{"formula": "unsaturated As bond with As, Ga and In back-bonds, one each, near the interface of Al₂O₃ on As-terminated In₀.₅Ga₀.₅As(001)", "case": "1.3 Å into the In0.5Ga0.5As from interface 1, the upper As-terminated (001) face of In0.5Ga0.5As against Al2O3, total charge 0, reaction: As• + HF → As-F + H", "xc": "DFT-r2SCAN", "remark": "one path at one site in one model; the released atom ends up bonded, not free; an end point may not be fully relaxed; may include a change elsewhere in the stack; more than one step, with one saddle converged; the path dips below its start; not checked against measurements", "energy barrier from the initial state to the transition state [eV]": 1.23}
{"formula": "the reaction cyclo[C(CCH2)CHCH(O)CHCH]* + O* → cyclo[C(CCH)CHCH(O)CHCH]* + OH* on Ru(10-11)", "xc": "rev-vdW-DF2", "remark": "this method missed its lab check", "reaction barrier referenced to the separately adsorbed reactants [eV]": 1.35}
{"formula": "trimethyl(pyrrolidino)silane adsorbed on hydroxylated α-Al2O3(0001), with 15.3 bridging OH per nm²", "case": "adsorbed without dissociation, 0.73/nm²", "xc": "r2SCAN+rVV10", "E_def(surface) [eV]": 0.03, "adsorbate deformation energy [eV]": 0.06, "interaction energy between the distorted adsorbate and distorted surface [eV]": -0.98, "non-local dispersion part of the adsorption energy [eV]": -0.53}
{"formula": "gaseous GaCl(NH2)⁺", "case": "singlet, cation of: amidochlorogallium", "xc": "ωB97X-D3(BJ)", "zero point energy (ZPE) [eV]": 0.707, "ω_min (harmonic) [cm-1]": 48, "highest harmonic frequency [cm-1]": 3691}
{"formula": "amorphous InGaZnO₄", "case": "O atom (neighbours Zn at 2.10 Å (which has 4 O), In at 2.11 Å (4 O), In at 2.28 Å (5 O), In at 2.42 Å (5 O); 2.45 Å from the defect) at an O vacancy (charge 0; the missing O was bonded to 3 In; nearest metals In at 1.7 Å, In at 1.8 Å, In at 2.1 Å, Zn at 3.1 Å and In at 3.2 Å)", "xc": "LAK with a full core hole on r2SCAN geometries", "remark": "such values missed their lab check; a learned potential made the glass", "change in oxygen K-edge X-ray absorption onset energy from that of the same atom without the defect [eV]": -0.42, "O K-edge XANES centroid shift (same atom, with defect minus without) [eV]": -0.44}
{"formula": "clean Si(100)-p(2×2) with buckled dimers", "case": "O atom (bonded to C, and to Si of the surface; O-C 1.31 Å, O-surface Si 1.83 Å) of intact adsorbed Cr(CO)6, areal coverage of 0.85 per square nanometer", "xc": "PBEsol ΔSCF on r2SCAN+rVV10 geometries", "remark": "not checked against measurements; less sure, as electrons probably drifted into a level that the hole pulls down", "O 1s CLS vs. C-bonded O in gas-phase Cr(CO)₆ [eV]": -2.58}
{"formula": "a free-standing (001) film of 6 cation layers cut from tetragonal (P42/nmc) HfO2", "case": "indexed on a 3.6 × 3.6 × 5.2 Å cell, with 1 HCl taken up on each face per 25 Å² cell", "xc": "one-shot HSE06 on r2SCAN+rVV10 orbitals and geometries", "remark": "not checked against measurements", "energy of the uncleaved crystal above the bulk monoclinic phase (space group P21/c) [meV per cation]": 155.5}
{"formula": "Σ53 (720)[001] symmetric tilt grain boundary in fcc Rh", "xc": "DFT-PBEsol", "remark": "not checked against measurements", "work of separation, W_sep [J/m2]": 4.20}
{"formula": "In-substituted anatase TiO₂ with 2 In on the Ti sublattice and 1 vacancy on the O sublattice per 12 f.u.", "case": "relaxed to zero stress, lowest-energy configuration sampled", "xc": "DFT (LDA)", "remark": "the same calculation in r2SCAN+rVV10 missed its lab check; the rutile cell can't hold a distortion that may lower it; these methods wrongly put other TiO2 phases below rutile", "relative phase energy E − E(rutile) [meV per formula unit]": 0.3}
{"formula": "HfO2/SiO2 on Si(001) (model 2)", "case": "O atom (bonded to 1 Si at 1.62 Å and 2 Hf at 2.18 to 2.31 Å; 0.1 Å into the amorphous SiO2 from the SiO2/HfO2 interface nearest the channel's lower face) in a stack", "xc": "r2SCAN ΔSCF on HSE06 geometries", "remark": "atoms' shifts narrowly missed their lab check; one small model of the interface", "ΔBE(O 1s) vs. the interior mean of the a-SiO₂ on the channel's top surface [eV]": -0.81}
{"formula": "gas-phase electron-impact dissociative ionization e + TiCl₃(OH) → TiCl₂(OH)⁺ + Cl + 2e", "xc": "CCSD(T)//ωB97X-D3(BJ)", "remark": "not checked against measurements; some of this molecule's thresholds have a large triples correction", "reaction threshold energy from thermochemistry at 0 K [eV]": 12.43}
{"formula": "alpha-quartz silicon dioxide", "sg": "P3₂21", "case": "Ga-H pair (Ga_{Si}–Hᵢ), net spin moment: 1 μB for charge +1, 0 μB for charge 0", "xc": "DD-r2SCAN", "remark": "such values missed their lab check", "energy released on relaxing charge state +1 from the equilibrium geometry of charge state 0 to its own [eV]": 1.50, "Huang–Rhys factor S for relaxation in charge state +1 from the geometry of charge state 0": 33, "effective phonon frequency ħΩ for charge state +1 in the +1/0 configuration coordinate diagram [meV]": 39, "energy released on relaxing charge state 0 from the equilibrium geometry of charge state +1 to its own [eV]": 1.77, "Huang–Rhys factor S for relaxation in charge state 0 from the geometry of charge state +1": 32, "effective phonon frequency ħΩ for charge state 0 in the +1/0 configuration coordinate diagram [meV]": 49}
{"formula": "WF₅⁻ formation through loss of neutral CF₃ in DEA to gaseous W(CF₃)F₅", "xc": "ωB97M-V//ωB97X-D3(BJ)", "remark": "not checked against measurements", "reaction threshold energy from thermochemistry at 0 K [eV]": -0.65}
{"formula": "Ir_3 on monolayer h-BN", "case": "no reaction with the surface", "xc": "rev-vdW-DF2", "remark": "the same calculation in r2SCAN+rVV10 missed its lab check", "energy of the heaped or upright form less the flat-lying form [eV]": -0.64}
{"formula": "wurtzite-type AlN with boron substituted on 4.17% of the cation sites", "case": "(0001) epitaxial film, biaxial strain of +3%, alloy modelled by one Al₄₆B₂N₄₈ SQS, spatially uniform P reversal passing through hexagonal BN-like layers", "xc": "DFT-r2SCAN", "remark": "not checked against measurements", "activation barrier for ferroelectric switching [meV per formula unit]": 239.6, "energy offset of the reversed-polarization state from the starting state, without dopant migration [meV per formula unit]": 0.0}
{"formula": "tetragonal (P42/nmc) Hf0.5Zr0.5O2 with Sm on 6.25% of the cation sites and compensating vacancies on 1.56% of the O sites", "case": "stress-free, one quasi-random Hf15Zr15Sm2O63 cell", "xc": "DFT-r2SCAN", "remark": "the same calculation in r2SCAN+rVV10 missed its lab check; the tetragonal cell is distorted, and is tetragonal only on average", "average clamped static dielectric constant": 38.2, "lowest principal static κ at fixed strain": 21.8, "middle principal static relative permittivity at fixed strain": 42.9, "largest principal static dielectric constant at fixed strain": 50.1}